NaInB$_{2}$F$_{8}$ in P$\bar{3}$; r²SCAN; m$_{e}$* in the ab plane 1.0 m_e; m$_{e}$* along c 1.1 m_e
AgCaF$_{3}$ in Cmmm; r²SCAN; m$_{e}$* along a 0.62 m_e; electron effective mass m$_{e}$* along the b direction 0.64 m_e; m$_{e}$* along c 0.77 m_e
SbS2 in C2/m; r2SCAN+rVV10; conduction-band effective mass at 2° from the c axis 0.22 m_e; electron effective mass m$_{e}$* along the b direction 0.54 m_e; electron effective mass m* along a direction tilted 2° from the reciprocal axis a* 0.70 m_e
SnAgYTe$_{3}$ in P2$_{1}$/m; r2SCAN+rVV10; conduction-band effective mass at 9° from the c axis 0.19 m_e; electron effective mass m$_{e}$* along the b direction 0.48 m_e; electron effective mass m* along a direction tilted 9° from the reciprocal axis a* 1.2 m_e
Ca3Y3N5 in P-1; r²SCAN; electron effective mass in a direction tilted 3 degrees from the a axis 0.32 m_e; electron effective mass at 28° from [1$\bar{1}$$\bar{1}$] 0.36 m_e; electron effective mass at 10° from [01$\bar{1}$] 0.43 m_e
PdNiMgO$_{4}$ in Imma; r2SCAN+U; electron effective mass m$_{e}$* along the b direction 0.77 m_e; m$_{e}$* along a 0.90 m_e; m$_{e}$* along c 1.5 m_e
Ga$_{2}$SeS$_{2}$ in Cc; r²SCAN; electron effective mass at 4° from c* 0.20 m_e; electron effective mass in a direction tilted 4 degrees from the a axis 0.31 m_e; electron effective mass m$_{e}$* along the b direction 0.32 m_e
Sr2RhRuO6 in R-3; r²SCAN; m$_{e}$* in the ab plane 0.38 m_e; m$_{e}$* along c 0.42 m_e
Zn$_{2}$MgO$_{3}$ in Imm2; r²SCAN; m$_{e}$* along a 0.27 m_e; m$_{e}$* along c 0.28 m_e; electron effective mass m$_{e}$* along the b direction 0.28 m_e
perovskite ScHoO$_{3}$; r²SCAN; electron effective mass m$_{e}$* along the b direction 1.9 m_e; m$_{e}$* along a 3.3 m_e; m$_{e}$* along c 4.8 m_e
HfO2 in Pbca; r²SCAN; m$_{e}$* along c 1.1 m_e; m$_{e}$* along a 1.7 m_e; electron effective mass m$_{e}$* along the b direction 2.6 m_e
ScY$_{2}$N$_{3}$ in Immm; r²SCAN; electron effective mass m$_{e}$* along the b direction 0.23 m_e; m$_{e}$* along a 0.24 m_e; m$_{e}$* along c 0.25 m_e